formula & space group & case & method & remark & result & expt. \\
\hline
KGe$_{3}$TaO$_{9}$ & P-6c2 & - & r²SCAN & - & density 4.47 g/cm³; energy above competing phases 12 meV/atom; cohesive energy 5.49 eV/atom & - \\
Li$_{2}$GeTeO$_{6}$ & R3 & - & r²SCAN & - & static dielectric constant 10 & - \\
K$_{6}$HgSe$_{4}$ & P6$_{3}$mc & - & r²SCAN+rVV10 & - & hydrostatic piezoelectric coefficient 11.9 pC/N; least principal strain coefficient in a field along the polar axis -12.8 pC/N; largest piezoelectric shear coefficient 39.8 pC/N; largest coupling of a shear thickness vibration 13.6 % & - \\
antiperovskite Ca$_{3}$PbO & Pm-3m & - & r²SCAN & - & density 5.04 g/cm³; energy above competing phases -47 meV/atom; cohesive energy 4.15 eV/atom & - \\
AgCu$_{5}$S$_{4}$ & Cm & - & r²SCAN & - & density 5.67 g/cm³; cohesive energy 3.60 eV/atom; states at Fermi level 0.659 per eV per atom & - \\
Li$_{2}$TlFeF$_{6}$ & R-3 & - & r²SCAN+U & the magnetic order is undecided & net magnetic moment 0.0 μB per atom & - \\
RbBaI3 & Pnma & temperature: 300 & Boltzmann equation in PET-MAD, on a structure that the potential relaxed and DFT didn't & - & mean lattice thermal conductivity at 300 K by the Boltzmann equation in a learned potential 0.41 W/(m K); lattice thermal conductivity in its best direction at 300 K by the Boltzmann equation in a learned potential 0.43 W/(m K); lattice thermal conductivity in its worst direction at 300 K by the Boltzmann equation in a learned potential 0.37 W/(m K); ratio of the best direction's lattice thermal conductivity to the worst's at 300 K by the Boltzmann equation in a learned potential 1.17; mean lattice thermal conductivity with one isotope of each element at 300 K by the Boltzmann equation in a learned potential 0.41 W/(m K); mean width of the phonons, as a share of their frequency, at 300 K by the Boltzmann equation in a learned potential 4.8 % & - \\
cesium tetrahydroborate & P4/nmm & - & r²SCAN & - & volume 15 Å³ per atom & - \\
BaAu$_{2}$O$_{4}$ & I4$_{1}$/a & - & r²SCAN & - & calculated band gap 1.8 eV & - \\
molybdenum(IV) sulfide & P6$_{3}$/mmc & - & LDA & - & formation energy -1.0 eV per atom & formation enthalpy = -276.1 kJ/mol (single crystal, 298 K) \\
Ga$_{2}$TaN$_{2}$ & P6$_{3}$/mmc & - & r²SCAN+rVV10 & - & calculated band gap 0.0 eV & - \\
LiCu$_{3}$S$_{8}$ & R-3 & - & r²SCAN & - & density 3.82 g/cm³; energy above competing phases 32 meV/atom; cohesive energy 3.38 eV/atom; states at Fermi level 0.54 per eV per atom & - \\
cesium lead trifluoride & Cm & - & GGA-PBEsol & - & formation energy -2.4 eV per atom & - \\
Tl$_{2}$HgGeSe$_{4}$ & I-42m & - & r²SCAN+rVV10 & - & density 7.66 g/cm³; energy above competing phases -15 meV/atom; cohesive energy 2.94 eV/atom & density = 7.716 g/cm³ (tetragonal, calculated from X-ray cell) \\
Rh$_{3}$TlInSe$_{2}$ & R-3m & - & r²SCAN & - & density 9.70 g/cm³; energy above competing phases 19 meV/atom; cohesive energy 4.11 eV/atom; states at Fermi level 0.54 per eV per atom & - \\
KReP2 & P63/mmc & - & r²SCAN+rVV10 with independent particles and G0W0's gap, at long wavelengths & - & long-wave birefringence by independent particles 0.881; long-wave refractive index by independent particles 3.51 & - \\
rhombohedral caesium germanium chloride & R3m & - & GGA-PBEsol & - & largest longitudinal piezoelectric stress coefficient 0.94 C/m²; largest longitudinal piezoelectric strain coefficient 29.8 pC/N; largest longitudinal piezoelectric voltage coefficient 174.8 mV m/N; largest piezoelectric shear coefficient 35.5 pC/N; hydrostatic piezoelectric coefficient 54.3 pC/N; largest coupling of a longitudinal thickness vibration 19.8 % & - \\
HgNbVO$_{6}$ & Cm & - & r²SCAN+D4 & - & lowest optical vibration -38 cm⁻¹; highest vibration at Γ, with the longitudinal shift 981 cm⁻¹ & - \\
TlSe-type InGaSe$_{2}$ & - & - & vdW-DF-cx & - & density 5.74 g/cm³; energy above competing phases 27 meV/atom; states at Fermi level 0.06 per eV per atom & - \\
SrZnPF & P4/nmm & temperature: 300 & PET-MAD, anharmonic (SCPH), static frequency at 300 K, on a structure that the potential relaxed and DFT didn't & - & static frequency of the lowest optical mode at Γ at 300 K by SCPH in a learned potential 72 cm⁻¹ & - \\
PdPtSeBr$_{2}$ & Cm & temperature: 300, bands: hse06, carriers: electrons, doping: 19 & phonons at Γ and the response to a field (r²SCAN+rVV10) & - & static permittivity, as AMSET was given it 10.6; polar phonon's effective energy 10 meV & - \\
BiCr$_{3}$S$_{6}$ & C2/m & - & r²SCAN+rVV10 & - & formation energy -0.9 eV per atom & - \\
Mg$_{2}$Pd$_{5}$Zn$_{3}$ & Cmmm & - & r²SCAN & - & density 8.89 g/cm³; energy above competing phases 2 meV/atom; cohesive energy 3.49 eV/atom; states at Fermi level 0.23 per eV per atom & - \\
Cu$_{2}$MgSiSe$_{4}$ & I-42m & temperature: 300 & Boltzmann equation in PET-MAD, on a structure that the potential relaxed and DFT didn't & - & share of the lattice thermal conductivity that is tunnelling between modes at 300 K by the Boltzmann equation in a learned potential 3 %; share of the heat-carrying phonons' scattering that is by four-phonon collisions at 300 K by the Boltzmann equation in a learned potential 15 %; free path beyond which half of the heat is carried at 300 K by the Boltzmann equation in a learned potential 107.2 nm & - \\